DFT results

- BiMn2GaS6 [P21/m]: DFT-r2SCAN mean Bader basin volume (Bi) 22.8 Å³, mean Bader basin volume (Mn) 10.3 Å³, mean Bader basin volume (Ga) 12.6 Å³, mean Bader basin volume (S) 26.1 Å³